First-principles data

crystal; symmetry; theory; average distance from Bi to its 3 nearest neighbors [angstrom]; average distance from Sb to its 3 nearest neighbors [angstrom]
BiSb3PO4Cl; Cm; DFT (PBE); 2.603; 2.185